Simulation summary

| Compound | Symmetry | System | Functional | Remark | Result |
|---|---|---|---|---|---|
| beta-Ga2O3 | C2/m | Mg-N pair (Mg_Ga–N_O), charge +3, spin 1/2, on the O site with 3 Ga at a mean 1.91 Å and the Ga site with 6 O at a mean 2.00 Å, about C1 symmetry, nucleus: O with 1 N at 1.34 Å, 1 Ga at 1.98 Å and 1 Mg at 2.17 Å, 1.34 Å from the atom with the most spin | r²SCAN on HSE06 geometries | - | C_Q(¹⁷O) -12.5 MHz; net spin within the atom's Voronoi cell 0.147 electrons |
| bare Cu(110) | - | ordered monolayer of the thiol C8H18S (R-SH → RS* + ½ H2, R = octyl), 5.58 molecules per nm², 1 per cell | rev-vdW-DF2 | without the metal adatoms that real thiolates bind | total number of gauche linkages in the tails 0 per cell; ⟨N_bonds⟩ (molecule–surface) 2 per molecule; average S(molecule)–Cu(surface) bond distance 2.24 Å |
| Ir | Fm-3m | Al-F pair (Al on Ir's site and F off-centre on a vacant Ir site), 108-site supercell | r²SCAN | not checked against measurements; may include binding to the vacancy beside F; only an order of magnitude, with no vibrational entropy | base-10 logarithm of the mass-action constant for pair formation at 100 °C (dilute solution, concentrations per host atom) 14.1; base-10 logarithm of the mass-action constant for pair formation at 400 °C (dilute solution, concentrations per host atom) 8.0 |
| Ta2N (tantalum nitride) | P-31m | In diffusing interstitially | r²SCAN | not checked against measurements | E_m in the (001) plane 1.64 eV; E_m (3D), upper bound 3.29 eV; solution energy at the highest saddle point, relative to bulk In 10.77 eV |